Relaxed structures from a DFT study of COOH adsorbed on Mo(110) precovered with 7.1 CO per nm²

They can include metastable forms and reference structures, such as a clean host or a free molecule. Learned potentials proposed many of the starting structures, and made any amorphous part.

A slab (C9HMo64O10), relaxed in rev-vdW-DF2 with the first 32 atoms held:
84
Lattice="10.9074 0 0 -3.6358 10.2836 0 0 0 22.5" pbc="T T F"
Mo 0 0 6
Mo 2.727 0 6
Mo 5.454 0 6
Mo 8.181 0 6
Mo -0.909 2.571 6
Mo 1.818 2.571 6
Mo 4.545 2.571 6
Mo 7.272 2.571 6
Mo -1.818 5.142 6
Mo 0.909 5.142 6
Mo 3.636 5.142 6
Mo 6.363 5.142 6
Mo -2.727 7.713 6
Mo 0 7.713 6
Mo 2.727 7.713 6
Mo 5.454 7.713 6
Mo 0.909 1.285 8.226
Mo 3.636 1.285 8.226
Mo 6.363 1.285 8.226
Mo 9.089 1.285 8.226
Mo 0 3.856 8.226
Mo 2.727 3.856 8.226
Mo 5.454 3.856 8.226
Mo 8.181 3.856 8.226
Mo -0.909 6.427 8.226
Mo 1.818 6.427 8.226
Mo 4.545 6.427 8.226
Mo 7.272 6.427 8.226
Mo -1.818 8.998 8.226
Mo 0.909 8.998 8.226
Mo 3.636 8.998 8.226
Mo 6.363 8.998 8.226
Mo 1.829 2.57 10.443
Mo 4.539 2.568 10.428
Mo 3.659 5.139 10.435
Mo 6.352 5.146 10.416
Mo 9.075 5.114 10.447
Mo 2.708 7.69 10.443
Mo 5.451 0.004 10.47
Mo 8.171 0.009 10.483
Mo 10.899 0.002 10.452
Mo -0.898 2.551 10.46
Mo 7.26 2.566 10.489
Mo 0.924 5.14 10.466
Mo -2.709 7.708 10.47
Mo -0.004 7.708 10.462
Mo 5.472 7.731 10.462
Mo -0.925 10.261 10.469
Mo 8.179 3.925 12.584
Mo 1.843 6.422 12.587
Mo -1.83 9.014 12.616
Mo 6.356 9.016 12.62
Mo 0.86 1.236 12.679
Mo 9.12 1.229 12.658
Mo 3.691 1.317 12.678
Mo 6.37 1.375 12.683
Mo -0.003 3.847 12.706
Mo 2.722 3.832 12.693
Mo 5.478 3.894 12.664
Mo 4.544 6.44 12.686
Mo -0.836 6.481 12.714
Mo 7.309 6.468 12.66
Mo 0.91 9.011 12.685
Mo 3.639 9.046 12.67
C -0.094 7.651 14.148
O 7.756 1.215 14.343
C 3.561 7.064 14.316
C -1.112 4.058 14.38
C 1.225 0.394 14.494
C 1.944 4.169 14.547
C 6.811 7.281 14.452
C 3.845 10.186 14.485
C 4.307 1.231 14.618
C 5.176 4.383 14.624
O 0.459 8.465 14.892
O 9.242 4.097 15.416
O 3.199 7.239 15.439
O 6.593 7.711 15.518
O -2.263 10.219 15.557
O 4.586 1.197 15.742
O 1.73 4.34 15.678
O 5.081 4.556 15.766
H 3.469 8.916 15.848
O 3.717 9.875 15.751

A slab (C9HMo64O10), relaxed in rev-vdW-DF2 with the first 32 atoms held:
84
Lattice="10.9074 0 0 -3.6358 10.2836 0 0 0 22.5" pbc="T T F"
Mo 0 0 6
Mo 2.727 0 6
Mo 5.454 0 6
Mo 8.181 0 6
Mo -0.909 2.571 6
Mo 1.818 2.571 6
Mo 4.545 2.571 6
Mo 7.272 2.571 6
Mo -1.818 5.142 6
Mo 0.909 5.142 6
Mo 3.636 5.142 6
Mo 6.363 5.142 6
Mo -2.727 7.713 6
Mo 0 7.713 6
Mo 2.727 7.713 6
Mo 5.454 7.713 6
Mo 0.909 1.285 8.226
Mo 3.636 1.285 8.226
Mo 6.363 1.285 8.226
Mo 9.089 1.285 8.226
Mo 0 3.856 8.226
Mo 2.727 3.856 8.226
Mo 5.454 3.856 8.226
Mo 8.181 3.856 8.226
Mo -0.909 6.427 8.226
Mo 1.818 6.427 8.226
Mo 4.545 6.427 8.226
Mo 7.272 6.427 8.226
Mo -1.818 8.998 8.226
Mo 0.909 8.998 8.226
Mo 3.636 8.998 8.226
Mo 6.363 8.998 8.226
Mo 1.833 2.578 10.424
Mo 4.546 2.569 10.421
Mo 3.653 5.135 10.447
Mo 6.347 5.148 10.408
Mo 9.071 5.115 10.444
Mo 2.71 7.689 10.448
Mo 5.459 7.717 10.449
Mo -0.001 0.007 10.465
Mo 5.459 0.004 10.468
Mo -0.894 2.558 10.459
Mo 7.263 2.563 10.484
Mo 0.923 5.146 10.468
Mo -2.722 7.734 10.468
Mo -0.01 7.713 10.464
Mo -0.912 10.264 10.469
Mo 4.549 10.279 10.501
Mo 9.079 1.264 12.637
Mo 8.169 3.916 12.587
Mo 1.827 6.424 12.59
Mo 7.283 6.434 12.641
Mo -1.827 9.007 12.622
Mo 0.863 1.215 12.686
Mo 3.669 1.261 12.657
Mo 6.366 1.363 12.685
Mo -0.013 3.844 12.689
Mo 2.714 3.815 12.689
Mo 5.467 3.857 12.663
Mo 4.54 6.429 12.691
Mo -0.86 6.496 12.712
Mo 0.917 9.008 12.692
Mo 3.645 9.032 12.677
Mo 6.374 8.972 12.7
C -0.119 7.672 14.145
C 0.036 0.13 14.151
C 3.611 7.057 14.35
O 7.731 1.179 14.362
C -1.114 4.03 14.373
C 1.875 4.351 14.461
C 3.7 10.188 14.496
C 5.051 4.177 14.637
C 3.242 1.438 14.651
C 7.111 6.615 14.67
O 0.431 8.485 14.897
O 6.748 9.643 14.931
O 9.254 4.063 15.415
O 3.22 7.233 15.46
O 1.66 4.602 15.581
O 3.417 9.911 15.745
O 3.075 1.49 15.793
O 4.901 4.286 15.78
O 7.043 6.686 15.819
H 3.156 8.957 15.832

A slab (C9HMo64O10), relaxed in rev-vdW-DF2 with the first 32 atoms held:
84
Lattice="10.9074 0 0 -3.6358 10.2836 0 0 0 22.5" pbc="T T F"
Mo 0 0 6
Mo 2.727 0 6
Mo 5.454 0 6
Mo 8.181 0 6
Mo -0.909 2.571 6
Mo 1.818 2.571 6
Mo 4.545 2.571 6
Mo 7.272 2.571 6
Mo -1.818 5.142 6
Mo 0.909 5.142 6
Mo 3.636 5.142 6
Mo 6.363 5.142 6
Mo -2.727 7.713 6
Mo 0 7.713 6
Mo 2.727 7.713 6
Mo 5.454 7.713 6
Mo 0.909 1.285 8.226
Mo 3.636 1.285 8.226
Mo 6.363 1.285 8.226
Mo 9.089 1.285 8.226
Mo 0 3.856 8.226
Mo 2.727 3.856 8.226
Mo 5.454 3.856 8.226
Mo 8.181 3.856 8.226
Mo -0.909 6.427 8.226
Mo 1.818 6.427 8.226
Mo 4.545 6.427 8.226
Mo 7.272 6.427 8.226
Mo -1.818 8.998 8.226
Mo 0.909 8.998 8.226
Mo 3.636 8.998 8.226
Mo 6.363 8.998 8.226
Mo 1.833 2.579 10.424
Mo 4.546 2.569 10.421
Mo 3.654 5.136 10.447
Mo 6.347 5.147 10.408
Mo 9.072 5.115 10.444
Mo 2.711 7.689 10.448
Mo 5.46 7.718 10.449
Mo 0 0.007 10.466
Mo 5.459 0.004 10.468
Mo -0.893 2.559 10.459
Mo 7.263 2.563 10.484
Mo 0.924 5.147 10.469
Mo -2.722 7.734 10.469
Mo -0.009 7.713 10.464
Mo -0.912 10.264 10.468
Mo 4.55 10.28 10.502
Mo 9.082 1.266 12.636
Mo 8.17 3.917 12.587
Mo 1.829 6.426 12.59
Mo 7.286 6.439 12.639
Mo -1.825 9.009 12.621
Mo 0.864 1.216 12.687
Mo 3.672 1.265 12.658
Mo 6.367 1.366 12.685
Mo -0.012 3.845 12.688
Mo 2.716 3.816 12.689
Mo 5.471 3.864 12.664
Mo 4.541 6.431 12.692
Mo -0.858 6.498 12.712
Mo 0.918 9.01 12.69
Mo 3.647 9.034 12.678
Mo 6.375 8.973 12.703
C -0.11 7.67 14.145
C 0.041 0.128 14.152
O 7.733 1.183 14.361
C -1.111 4.017 14.374
C 3.618 7.065 14.352
C 1.879 4.362 14.46
C 3.701 10.192 14.496
C 5.071 4.215 14.635
C 3.263 1.464 14.653
C 7.199 6.617 14.674
O 0.439 8.483 14.898
O 6.751 9.641 14.931
O 9.258 4.046 15.417
O 3.229 7.241 15.463
O 1.664 4.617 15.579
O 3.415 9.918 15.745
O 3.104 1.527 15.796
O 4.929 4.336 15.778
O 7.169 6.688 15.825
H 3.156 8.964 15.834

A slab (C9HMo64O10), relaxed in rev-vdW-DF2 with the first 32 atoms held:
84
Lattice="10.9074 0 0 -3.6358 10.2836 0 0 0 22.5" pbc="T T F"
Mo 0 0 6
Mo 2.727 0 6
Mo 5.454 0 6
Mo 8.181 0 6
Mo -0.909 2.571 6
Mo 1.818 2.571 6
Mo 4.545 2.571 6
Mo 7.272 2.571 6
Mo -1.818 5.142 6
Mo 0.909 5.142 6
Mo 3.636 5.142 6
Mo 6.363 5.142 6
Mo -2.727 7.713 6
Mo 0 7.713 6
Mo 2.727 7.713 6
Mo 5.454 7.713 6
Mo 0.909 1.285 8.226
Mo 3.636 1.285 8.226
Mo 6.363 1.285 8.226
Mo 9.089 1.285 8.226
Mo 0 3.856 8.226
Mo 2.727 3.856 8.226
Mo 5.454 3.856 8.226
Mo 8.181 3.856 8.226
Mo -0.909 6.427 8.226
Mo 1.818 6.427 8.226
Mo 4.545 6.427 8.226
Mo 7.272 6.427 8.226
Mo -1.818 8.998 8.226
Mo 0.909 8.998 8.226
Mo 3.636 8.998 8.226
Mo 6.363 8.998 8.226
Mo 1.829 2.571 10.443
Mo 4.539 2.568 10.429
Mo 3.659 5.139 10.436
Mo 6.352 5.147 10.415
Mo 9.075 5.115 10.446
Mo 2.708 7.691 10.443
Mo 5.451 0.005 10.47
Mo 8.171 0.01 10.483
Mo 10.899 0.003 10.451
Mo -0.897 2.551 10.46
Mo 7.261 2.567 10.489
Mo 0.924 5.141 10.466
Mo -2.708 7.709 10.47
Mo -0.004 7.709 10.462
Mo 5.472 7.732 10.462
Mo -0.925 10.261 10.468
Mo 8.181 3.928 12.584
Mo 1.845 6.426 12.587
Mo -1.829 9.017 12.615
Mo 6.357 9.019 12.62
Mo 0.862 1.239 12.679
Mo 9.123 1.231 12.658
Mo 3.692 1.321 12.677
Mo 6.37 1.378 12.682
Mo -0.001 3.85 12.705
Mo 2.724 3.837 12.694
Mo 5.479 3.899 12.665
Mo 4.546 6.444 12.686
Mo -0.834 6.484 12.715
Mo 7.312 6.47 12.658
Mo 0.911 9.013 12.684
Mo 3.64 9.049 12.671
C -0.093 7.655 14.148
O 7.759 1.223 14.341
C 3.569 7.078 14.316
C -1.109 4.077 14.38
C 6.828 7.292 14.45
C 1.245 0.402 14.493
C 1.942 4.221 14.536
C 3.847 10.194 14.485
C 4.313 1.251 14.616
C 5.18 4.403 14.622
O 0.46 8.469 14.892
O 9.249 4.123 15.417
O 3.21 7.253 15.44
O 6.615 7.729 15.514
O -2.238 10.229 15.556
O 4.593 1.222 15.74
O 1.727 4.419 15.663
O 5.085 4.582 15.762
H 3.472 8.926 15.849
O 3.719 9.885 15.752

A slab (C9HMo64O10), relaxed in rev-vdW-DF2 with the first 32 atoms held:
84
Lattice="10.9074 0 0 -3.6358 10.2836 0 0 0 22.5" pbc="T T F"
Mo 0 0 6
Mo 2.727 0 6
Mo 5.454 0 6
Mo 8.181 0 6
Mo -0.909 2.571 6
Mo 1.818 2.571 6
Mo 4.545 2.571 6
Mo 7.272 2.571 6
Mo -1.818 5.142 6
Mo 0.909 5.142 6
Mo 3.636 5.142 6
Mo 6.363 5.142 6
Mo -2.727 7.713 6
Mo 0 7.713 6
Mo 2.727 7.713 6
Mo 5.454 7.713 6
Mo 0.909 1.285 8.226
Mo 3.636 1.285 8.226
Mo 6.363 1.285 8.226
Mo 9.089 1.285 8.226
Mo 0 3.856 8.226
Mo 2.727 3.856 8.226
Mo 5.454 3.856 8.226
Mo 8.181 3.856 8.226
Mo -0.909 6.427 8.226
Mo 1.818 6.427 8.226
Mo 4.545 6.427 8.226
Mo 7.272 6.427 8.226
Mo -1.818 8.998 8.226
Mo 0.909 8.998 8.226
Mo 3.636 8.998 8.226
Mo 6.363 8.998 8.226
Mo 1.839 2.592 10.447
Mo 4.55 2.56 10.424
Mo 6.352 5.148 10.41
Mo 9.074 5.113 10.444
Mo 2.704 7.686 10.448
Mo 7.261 10.269 10.431
Mo 5.449 0.008 10.483
Mo 8.166 0.005 10.49
Mo -0.887 2.544 10.471
Mo 7.267 2.561 10.49
Mo 3.646 5.133 10.452
Mo 0.905 5.155 10.46
Mo -2.703 7.72 10.46
Mo -0.01 7.716 10.471
Mo 5.462 7.717 10.456
Mo -0.929 10.269 10.491
Mo 2.726 3.861 12.604
Mo 5.476 3.873 12.646
Mo 8.186 3.907 12.592
Mo 1.84 6.401 12.601
Mo 7.293 6.437 12.637
Mo -1.838 9.021 12.643
Mo 6.386 9 12.612
Mo 9.092 1.243 12.652
Mo 3.691 1.301 12.7
Mo 6.386 1.362 12.686
Mo -0.025 3.885 12.705
Mo 4.543 6.441 12.688
Mo -0.852 6.491 12.705
Mo 0.904 9.015 12.695
Mo 3.652 9.038 12.676
Mo 0.9 1.283 12.766
C -0.111 7.644 14.148
C 0.162 0.084 14.236
C 1.624 2.517 14.238
C 3.551 7.016 14.331
O 7.755 1.182 14.37
C -1.028 4.302 14.418
C 3.824 10.16 14.502
C 4.363 1.023 14.595
C 5.105 4.21 14.626
C 7.075 6.693 14.649
O 0.454 8.419 14.919
O 1.916 3.008 15.282
O 7.126 9.898 15.288
O 3.166 7.186 15.447
O -1.473 4.402 15.497
O 4.622 0.964 15.723
O 4.944 4.317 15.767
O 6.987 6.804 15.796
O 3.681 9.839 15.764
H 3.422 8.884 15.851
